{"formula": "triclinic calcium pyroniobate", "sg": "P-1", "xc": "r²SCAN", "highest polar longitudinal frequency [cm-1]": 891}
{"formula": "Y3Cu3Sb4", "sg": "I-43d", "case": "electrons", "xc": "r²SCAN with spin–orbit coupling", "remark": "The undoped crystal's own electrons and holes change the coefficient by 10 μV/K or more up to 10¹⁹ per cm³ at 600 K and up to 10¹⁹ at 900 K, and the second set's often at heavier doping and lower temperature too. Those values hang on the gap, and on giving electrons and holes the same relaxation time. r2SCAN usually makes a gap too narrow. HSE06 gives these bands a gap of 0.51 eV", "Seebeck coefficient at 600 K (doping 1e+18 per cm³) [μV/K]": -205, "Seebeck coefficient at 600 K (doping 1e+19 per cm³) [μV/K]": -267, "Seebeck coefficient at 600 K (doping 1e+20 per cm³) [μV/K]": -121, "Seebeck coefficient at 600 K (doping 1e+21 per cm³) [μV/K]": -57}
{"formula": "monoclinic SrCa5Te6", "sg": "C2/m", "case": "T/K = 300", "xc": "r²SCAN+rVV10", "median free path (heat carriers) [nm]": 50, "median speed (heat carriers) [km/s]": 2.0, "median lifetime (heat carriers) [ps]": 24}
{"formula": "tetragonal BaGeP2", "sg": "I-42d", "xc": "r²SCAN+rVV10", "highest phonon frequency [cm-1]": 392, "highest longitudinal phonon frequency at gamma [cm-1]": 392, "mean phonon frequency [cm-1]": 189, "Debye temperature of the mean phonon frequency [K]": 363, "widest phonon gap [cm-1]": 72, "zero point energy [meV/atom]": 35.2}
{"formula": "La4NS3Cl3", "sg": "P63mc", "case": "at 300 K", "xc": "r²SCAN", "frequency below which heat is carried (50%) [cm-1]": 32, "frequency below which heat is carried (90%) [cm-1]": 220}
{"formula": "rhombohedral RbSmSe2", "sg": "R-3m", "xc": "r²SCAN and r²SCAN+rVV10", "highest polar longitudinal frequency [cm-1]": 200}
{"formula": "hexagonal bismuth tellurochloride", "sg": "P63mc", "xc": "r²SCAN with spin–orbit coupling", "remark": "The undoped crystal's own electrons and holes change the coefficient by 10 μV/K or more up to 10¹⁸ per cm³ at 600 K and up to 10¹⁹ at 900 K, and the second set's often at heavier doping and lower temperature too. Those values, of which some even have their sign reversed, hang on the gap, and on giving electrons and holes the same relaxation time. r2SCAN usually makes a gap too narrow. HSE06 gives these bands a gap of 0.78 eV", "undoped conductivity over relaxation time (a, 300 K) [×10¹⁸ per Ω m s]": 1.2e-05, "undoped conductivity over relaxation time (a, 600 K) [×10¹⁸ per Ω m s]": 0.011, "undoped conductivity over relaxation time (a, 900 K) [×10¹⁸ per Ω m s]": 0.14, "undoped conductivity over relaxation time (c, 300 K) [×10¹⁸ per Ω m s]": 4.4e-06, "undoped conductivity over relaxation time (c, 600 K) [×10¹⁸ per Ω m s]": 0.0034, "undoped conductivity over relaxation time (c, 900 K) [×10¹⁸ per Ω m s]": 0.037}
{"formula": "orthorhombic ordered Ba0.5Sr1.5Sn", "sg": "Pmc21", "xc": "r²SCAN", "rms displacement along one axis at 298 K (Ba) [Å]": 0.132, "rms displacement along one axis at 298 K (Sr) [Å]": 0.133, "rms displacement along one axis at 298 K (Sn) [Å]": 0.121}